DFT results

La2Mn2O3Se2 (I4/mmm), spins: c; r2SCAN with spin-orbit coupling; band gap by r2SCAN with spin-orbit coupling: 1.31 eV